Computed values

Sc2SbTe (space group P4/mmm, no. 123) was studied in sX-LDA, where its mean density of states in a window of roughly ±0.2 eV centred on E_F equals 0.372 states/eV per atom and its mean magnitude of the group velocity on the Fermi surface equals 7.019 10⁵ m/s. The point defect Sb_S (site 1 of 2) in a sheet of ZrTiSnS6 (1 in 24) was studied in r2SCAN, where its ΔE_sub equals 1.93 eV. Sn substituting for Mo (next to 3 C and 3 N) in Mo3RuC2N2 (space group P-3m1) (1 in 12) was studied in HSE06 (remark: doubtful: the cell isn't fully relaxed), where its mean density of states in a window of roughly ±0.4 eV centred on E_F equals 0.355 states/eV per atom. a FrZnAs(11-20) slab (space group P-6m2, no. 187) (10.6 Å film) was studied in r2SCAN, where its electron affinity equals 2.16 eV. Within PBEsol+SOC, the (001) surface of praseodymium arsenate (PrAsO4) (space group I41/a, no. 88) (5.7 Å film) is found to have a max. atomic spin moment m_s of 1.854 μ_B and a magnitude of the largest atomic orbital magnetic moment of 1.380 μ_B. Within PBEsol+DMFT, the (110) surface of Hf5Rh4Zn (space group P4/mmm) (9.3 Å film) is found to have a largest persistent d-electron local moment in the paramagnet of 0.066 μ_B, a maximum instantaneous local moment of a d shell of 1.238 μ_B and a mass enhancement factor of 1.034. Within PBEsol, the point defect V_In⁰ (8-fold site) in La9Ru4In5 (space group I4/mmm, no. 139) (36-atom cell, from the pure elements) is found to have a defect formation enthalpy ΔH_f of 1.91 eV. FeCo3Pd2 (space group P3m1, no. 156) was studied in r2SCAN, where its lowest Γ-point phonon frequency excluding acoustic modes (imaginary reported as negative) equals -41.23 cm^-1. The point defect Cl_O (next to 1 Nb) in ZrNbO4F (space group P2221, no. 17) (1 in 16) was studied in optPBE-vdW (remark: doubtful: it includes the strain energy of another functional's geometry), where its ΔE_sub equals 2.58 eV. Sc3MnCu2Pb3 (space group Amm2, no. 38) was studied in PBEsol (remark: doubtful: the cell and its end members may not have kept one structure), where its mixing energy relative to ScCuPb and ScMnPb in the P-62m structure equals 13.65 meV per atom. Within r²SCAN+D3(BJ), the point defect N_S (site 3 of 5) in NbW3S5Te3 (space group P3m1, no. 156) (1 in 15) is found to have a lattice parameter a of 3.321 Å, a unit-cell parameter c of 25.81 Å, an average distance from the dopant site to its 3 nearest neighbors of 2.040 Å and a relative change in volume per atom of -1.214 %. Within PBEsol, a (10-10) film of Sr5Mg (about 12 Å thick ({11-20} on the underlying hexagonal axes)) is found to have a calculated energy gap of 0.00 eV. Within HSE06, the point defect P_N (site 4 of 5) in HfZr6C2N5 (space group Imm2, no. 44) (1 in 10) is found to have a ΔE_sub of 2.71 eV. Within PBEsol, MnFeAs (space group P-62m) is found to have a magnetic moment of 1.40 Bohr magnetons per atom. TiMnO4 (space group P2/c) was studied in BEEF-vdW (remark: not the ground state), where its max. atomic spin moment m_s equals 2.686 μ_B. Within optB88-vdW, the point defect Mg_Al⁰ in Mg2Al2Se3Te2 (space group P-3m1, no. 164) (63-atom cell, from the pure elements) (remark: doubtful: it includes the strain energy of another functional's geometry) is found to have a defect formation enthalpy ΔH_f of 0.35 eV.